Calculated properties

## amorphous Al2O3 on an amorphous InGaZn4O7 substrate, Zn atom (bonded to 4 O at 1.90 to 2.16 Å and 1 Zn at 2.69 Å; 4.4 Å from the defect's centre; 4.4 Å into the amorphous InGaZn4O7 from the interface) at C on O's site with added H (charge +4; spin moment 1 μB; 1.6 Å into the amorphous InGaZn4O7 from the interface) in a stack
DFT-HSE06 results
remark: one small model of the interface; includes a wider rearrangement of the stack; a lower structure may be missing
IAO atomic charge of zinc in the electronic ground state: 1.49 e

## amorphous Si3N4 with 4.3 NH2 and 4.3 NH per 100 Å² of surface, reaction [C5H7O2]* + Hf(OtBu)4 → OtBu* + [C5H7O2]Hf(OtBu)3 (Hf(OtBu)4 = tetrakis(tert-butoxo)hafnium) at a full inhibitor layer of acetylacetone (enol) (bound by Hacac + NH2* → C5H7O2* + NH3; 3.4 per nm²), 1.16 nm² cell, gas at 10 Pa
transition-state theory on ωB97M-V//r2SCAN+rVV10 results
remark: not checked against measurements; crowded by its periodic images; from a constrained structure, not a true saddle; its edge-sharing tetrahedra may be unusually reactive; one patch of a glass that a learned potential made; the slab has a lower form; with estimated vibrations
Arrhenius activation energy for reaction from the adsorbed state (250 °C): 6.92 eV
base-10 logarithm of the unimolecular rate constant from the adsorbed state in s⁻¹ at 250 °C: -56.6

## bare Si(001)-2×1, band of the antisymmetric deformation of CH3 bonded to Si (2 modes per cell) at the reacting site after the step SiH3CH3(g) → SiH2CH3* + H* (at the two atoms of one dimer (bare Si and bare Si)), 2.4 nm² cell
r2SCAN+rVV10 results
remark: the product may have lower forms
intensity-weighted mean harmonic frequency: 1438 1/cm
ν̃_harm with H replaced by ²H: 1038 1/cm

## the gas-phase dissociation InCl2Br → InClBr + Cl
CCSD(T)//ωB97X-D3(BJ) results
remark: not checked against measurements
BDE at 0 K: 3.66 eV

## Pca2₁ ZrO2 with 6.25% Y on cation sites, compensated by vacancies on 1.56% of O sites, (111) film at +2% biaxial strain, one quasi-random Zr30Y2O63 cell, uniform polarization reversal through the tetragonal structure
DFT-PBEsol results
remark: not checked against measurements; the tetragonal structure is distorted
energy barrier for polarization reversal: 21.1 meV per formula unit
E_reversed − E_initial (dopants fixed in place): 10.5 meV per formula unit
spontaneous polarisation along c, taken as half the switched charge: 42.9 μC/cm2

## fcc Ir(111) / melt-quenched W2C (≈ 10 Å) / fcc Ir(111) trilayer, the lowest in energy of 3 small samples, listed from the bottom up, close-packed rows parallel, the two leads aligned
r2SCAN + Landauer transport results
remark: this method missed its lab check on sharp joins of pure metals; a learned potential made the glass
Sharvin-corrected specific resistance: 2.86 fΩ m²
mean electron reflectivity: 84.5 %
specific Landauer conductance (per unit area): 0.2958 ×10¹⁵ S/m²

## CoCp2 adsorbed on TiN(111), with a full layer of O in the places of the next N, and H on one O in three, coverage 1.08 per nm², intact
r2SCAN+rVV10 results
remark: an idealized termination
sum of the net atomic Bader charges over the adsorbate: 0.21 e
adsorbate-induced work function change: -0.82 eV
absolute value of the Hirshfeld magnetic moment on the adsorbate: 0.79 μB

## Pt2Si (I4/mmm, No. 139), Pt self-interstitial (Pt_i), in an open site, not as a dumbbell, lowest such form found
RPBE + dilute-defect thermodynamics with r2SCAN vibrations results
remark: not checked against measurements
log10 of the equilibrium defect site fraction (per lattice site) at 400 °C, on-stoichiometry: -16.5
base-10 logarithm of the equilibrium number of defects per lattice site at 400 °C in off-stoichiometric material with 0.2 at.% excess platinum: -13.6
base-10 logarithm of the equilibrium number of defects per lattice site at 400 °C in off-stoichiometric material with 0.2 at.% excess silicon: -21.8

## a-Al2O3 (7.2 OH/nm²), MoO2Cl2 adsorbed on a full inhibitor layer of trichloro(propyl)silane (bound by Si(nPr)Cl3 + H* → SiC3H7Cl2* + HCl; 2.7 per nm²), less one molecule per cell,, 1.11 nm² cell, gas at 10 Pa
transition-state theory on HSE06-D3(BJ)//r2SCAN+rVV10 results
remark: not checked against measurements; one patch of a glass that a learned potential made; the slab has a lower form; with estimated vibrations
log10(θ) at adsorption-desorption equilibrium for the intact molecule, 400 °C, reactions ignored: -4.6

## gas-phase reaction Mo(NtBu)2I2 → Mo(NtBu)2I + I
a collision-limit estimate on ωB97M(2)//PBE0-D3(BJ) results
remark: not checked against measurements
maximum possible log10 k∞ at 200 °C, k∞ in s⁻¹: -15.7
maximum possible log10 k∞ at 300 °C, k∞ in s⁻¹: -9.9
maximum possible log10 k∞ at 400 °C, k∞ in s⁻¹: -5.8

## ordered Hf0.5Zr0.5O2 (Pc, No. 7), interstitial He (He_i), an ordered alloy, in the lowest form on its migration path
DFT-HSE06 results
remark: a rival form or path lies close; not checked against measurements
minimum principal component of the elastic dipole tensor for q = 0 (positive = expansive): 4.1 eV
intermediate eigenvalue of the elastic dipole tensor in charge state 0 (positive for lattice expansion): 5.7 eV
P_1 in the 0 charge state (elastic dipole principal values ordered P_1 ≥ P_2 ≥ P_3, positive for dilatation of the crystal): 7.3 eV

## CH3C(CH2)CH3/Rh(111)
detailed balance with unit sticking on optB88-vdW//rev-vdW-DF2 results
remark: the same calculation in rev-vdW-DF2 missed its lab check on binding energies
log10(k_d/s⁻¹) for desorption at 200 °C: 4.3
log10(k_d/s⁻¹) for desorption at 300 °C: 6.5
log10(k_d/s⁻¹) for desorption at 400 °C: 8.1

## InGaZnO4 in a low-density amorphous state at 5.24 g/cm³, O atom (bonded to 1 In, 1 Ga and 2 Zn; 3.44 Å from the defect) at interstitial H (charge -1; as H on metal; nearest metals In at 1.8 Å, Zn at 2.7 Å, Zn at 2.7 Å, Ga at 2.9 Å and Ga at 3.3 Å)
DFT-r2SCAN results
remark: not checked against measurements; a learned potential made the glass; usually not the lowest form at this charge; without the cell's charged background, about 0.2 eV higher per unit of positive charge; with the core hole its sign may differ
O 1s XPS binding energy shift (initial-state approximation) referenced to the mean of all O sites in the defect-free film: 0.23 eV
O 1s binding energy shift in the initial-state approximation, relative to the same atom without the defect: -0.14 eV

## amorphous SiO2 on an amorphous InGaZnO4 substrate, added F atom (bonded to 1 Zn at 1.92 Å and 1 In at 2.16 Å with an angle of 143°; 1.4 Å into the amorphous InGaZnO4 from the interface) at an O vacancy with added 2 F (charge 0; 1.3 Å into the amorphous InGaZnO4 from the interface) in a stack
DFT-HSE06 results
remark: one small model of the interface
IAO atomic charge of fluorine in the electronic ground state: -0.64 e

## an interstitial H2 molecule in amorphous In-Ga oxide (In:Ga = 3:1), Fermi level at the conduction band minimum, against H2 gas
DD-PBE0 results
remark: a learned potential made the glass; not checked against measurements
standard deviation of the formation energy across sites next to voids where H2 remains intact (q = 0): 0.07 eV

## gaseous AlEt2, name: diethylaluminium
binary-encounter-Bethe (BEB) theory on Hartree-Fock orbitals with an ωB97M-V threshold results
remark: not checked against measurements
50 eV total electron ionisation (EI) cross-section: 14.6 Å²
70 eV total electron ionisation (EI) cross-section: 15.0 Å²
100 eV total electron ionisation (EI) cross-section: 14.3 Å²
200 eV total electron ionisation (EI) cross-section: 10.9 Å²
500 eV total electron ionisation (EI) cross-section: 6.23 Å²
1000 eV total electron ionisation (EI) cross-section: 3.74 Å²

## amorphous 1:1:4 indium-gallium-zinc oxide, O atom (neighbours Zn at 1.99 Å (which has 4 O), Zn at 2.00 Å (4 O), Zn at 2.02 Å (3 O), Zn at 2.03 Å (3 O); 1.81 Å from the defect) at an O vacancy holding two H (charge 0; as two H on metals; the missing O was bonded to 4 Zn; nearest metals Zn at 1.9 Å, Zn at 2.0 Å, Zn at 2.1 Å, Zn at 2.1 Å and Zn at 3.7 Å)
HSE06 on r2SCAN geometries results
remark: such values missed their lab check; a learned potential made the glass; includes a lasting rearrangement of the glass
¹⁷O C_Q: -2.33 MHz
quadrupolar asymmetry parameter η_Q: 0.08

## gas-phase dissociative ionization e⁻ + SnMe3(OH) → SnMe2(OH) + CH3⁺ + 2 e⁻
ωB97M-V//ωB97X-D3(BJ) results
remark: not checked against measurements
thermochemical threshold E_th(0 K): 12.67 eV

## Si dangling bond back-bonded to three O atoms near the SiO2/Si(001) interface, 3.1 Å into the amorphous SiO2 from interface 1, total charge +1, reaction: Si-H + H on an anion → bare Si + H2
DFT-r2SCAN results
remark: one path at one site in one model; the H2 is bound to the site; the same calculation in HSE06 missed its lab check
forward barrier height: 1.02 eV
reverse activation energy: 0.17 eV
reaction energy ΔE_r (E_FS − E_IS): 0.86 eV

## substitutional N at the O site in an amorphous HfO2 stack between TaN(001) electrodes, 2.1 Å from the electrode's outer plane at interface 1, at a site bonded to 3 Hf + 1 Ta, 8.0×10¹³ per cm²
DFT-HSE06 results
remark: one site in one model; only its sign was checked against measurements
Δφ_bn (positive if EWF rises): 0.15 eV

## a shorted capacitor of polar (Pca21) Hf0.5Zr0.5O2 (001) between Mo(110) electrodes, 8 cation planes thick, ordered alloy, bcc Mo strained to fit the film, abrupt single-domain model, polarization counted from cubic fluorite, with 1/2 H added for each outermost cation at its top interface, at the bottom electrode
LDA on r2SCAN+rVV10 geometries results
remark: the same calculation in r2SCAN+rVV10 missed its lab check; includes any change in the interface's bonding
n-type SBH difference between polarization states (away from minus toward the electrode): 0.28 eV

## amorphous Si3N4 (4.3 NH2 and 4.3 NH per nm²) relative to amorphous SiO2 (4.1 OH per nm²), initial uptake of tricarbonyl(trimethylenemethane)ruthenium after the inhibitor acetylacetone (enol) (100 Pa; a full layer wherever it stays), precursor at 10 Pa
transition-state theory on optB88-vdW//r2SCAN+rVV10 (no better than guessing on published processes) results
remark: r2SCAN+rVV10 missed its lab check on sticking probabilities; first steps on ideal surfaces, not a film's selectivity; one patch of a glass that a learned potential made; the reference surface relaxed to a lower form; the slab has a lower form; this approach missed its lab check on selectivity
log10 of the relative uptake rate, Si3N4 vs. SiO2, at 150 °C: -15.0

## polar orthorhombic (Pca21) Hf0.5Zr0.5O2 with Mg on 3.12% of the cation sites and compensating vacancies on 1.56% of the O sites, (111) film at +2% biaxial strain, one quasi-random Zr16Hf15MgO63 cell, single domain, axis 1 the long one and 3 along the polarization as counted from fluorite
DFT-PBEsol results
remark: not checked against measurements
d33,f (clamped film, out-of-plane): 0.59 pm/V

## amorphous SiO2 with 4.1 Si-CH3 per nm², recoil ejection of H from the surface, kick along the outward normal to the H atom, which has 1 H-C bond to the surface and is outermost, 1.45 nm² cell at 0 K
PBEsol on r2SCAN geometries results
remark: not checked against measurements; a learned potential made the glass
rigid dissociation energy for loss of neutral H (no atoms relaxed): 5.08 eV